Calculated properties

Calculations on the (10-10) surface of Sc2Al (P63/mmc) (ending in half a plane of Sc over ScAl) with DFT (r2SCAN) yield a work function φ of 3.4 eV. Calculations on a neutral Ga vacancy in Co2RuGa3 (P4/mmm) (site 2h at 0.5 0.5 0.17, Ga-rich) with DFT (r2SCAN) (remark: ends as Co on Ga's site beside a vacancy of Co) yield a defect formation enthalpy ΔHf of 1.4 eV.